Calculated properties

When the La_Al-Y_Al associate in α-Al2O3 [R-3c] (charge +2, spin 1, about C1 symmetry, nucleus: La with 10 O at 2.14 to 2.97 Å, part of the defect, 4.21 Å from the atom with the most spin) is calculated with r2SCAN on HSE06 geometries (remark: the isotropic part lacks core polarization), the isotropic HFCC for lanthanum-139 is 78.2 MHz and the anisotropic ¹³⁹La hyperfine coupling constant b (A∥ = a + 2b) is 24.6 MHz.
When gaseous SnMe3I (name: iodotrimethyltin) is calculated with binary-encounter-Bethe (BEB) theory on G0W0 levels//ωB97X-D3(BJ) (remark: not checked against measurements), the 70 eV total electron ionisation (EI) cross-section is 19.5 Å², the 100 eV total electron ionisation (EI) cross-section is 18.2 Å², the 200 eV total electron ionisation (EI) cross-section is 13.6 Å², the 500 eV total electron ionisation (EI) cross-section is 7.61 Å² and the 1000 eV total electron ionisation (EI) cross-section is 4.53 Å².